First-principles data

r²SCAN predicts that interstitial C paired with V substituting for Cu in Cu (copper) (space group Fm-3m) (supercell size: 108 sites) has a d(V–C) in the lowest-energy structure found of 1.83 Å.